With HSE06-D3(BJ)//r2SCAN+rVV10, we obtain for the reaction O-H* + Mo(C6H6)2 → O-Mo(C6H6)(C6H6·H)* at a full inhibitor layer of acetic acid (bound by AcOH + OH* → C2H3O2* + H2O; 3.4 per nm²) on a-SiO2 (4.1 OH/nm²) (1.45 nm² periodic slab model) (remark: not checked against measurements; a structure isn't fully relaxed; one patch of a glass that a learned potential made; the slab has a lower form) a transition-state energy (relative to the separated reactants) of 2.22 eV, a shift of the transition-state energy by the inhibitor (inhibited less uninhibited surface, each at its best site) of 2.07 eV and a reaction energy (from the separated reactants to the adsorbed products) of 1.45 eV.
Calculations on the reaction [C2H3O2]* + AlMe2(OiPr) → Me* + [C2H3O2]AlMe(OiPr)* (AlMe2(OiPr) = isopropoxodimethylaluminium) at a full inhibitor layer of acetic acid (bound by AcOH → C2H3O2* + ½ H2; 7.6 per nm²), less one molecule per cell, on Ru (0001), bare (1.57 nm² periodic slab model) with r2SCAN+rVV10 (remark: not checked against measurements) yield a transition-state energy (relative to the separated reactants) of -0.71 eV, an activation barrier (from the adsorbed state) of 0.45 eV and a reaction energy (from the separated reactants to the adsorbed products) of -2.02 eV.
With ωB97M-V//r2SCAN+rVV10, we obtain for the reaction [C11H19O2]* + Hf(NMe2)4 → NMe2* + [C11H19O2]Hf(NMe2)3 (Hf(NMe2)4 = tetrakis(dimethylamido)hafnium) at a full inhibitor layer of 2,2,6,6-tetramethyl-3,5-heptanedione (enol) (bound by Hthd + NH2* → C11H19O2* + NH3; 1.7 per nm²), less one molecule per cell, on non-crystalline Si3N4 with 4.3 surface NH2 and 4.3 surface NH per square nanometer (1.16 nm² periodic slab model) (remark: not checked against measurements; from a constrained structure, not a true saddle; its edge-sharing tetrahedra may be unusually reactive; one patch of a glass that a learned potential made; other bonds change too; the reference layer relaxed to a lower form; the slab has a lower form) a transition-state energy (relative to the separated reactants) of 4.16 eV and an activation barrier (from the adsorbed state) of 5.34 eV.
Calculations on the reaction [C2H3O2]* + HfCp2Cl2 → Cl* + [C2H3O2]Hf(C5H5)2Cl* (HfCp2Cl2 = dichlorobis(cyclopentadienyl)hafnium) at a full inhibitor layer of acetic acid (bound by AcOH → C2H3O2* + ½ H2; 7.4 per nm²), less one molecule per cell, on bare W(110) (1.48 nm² cell) with r2SCAN+rVV10 (remark: not checked against measurements; a structure isn't fully relaxed; from a constrained structure, not a true saddle; the true top may be higher) yield a transition-state energy (relative to the separated reactants) of 1.71 eV and an activation barrier (from the adsorbed state) of 2.15 eV.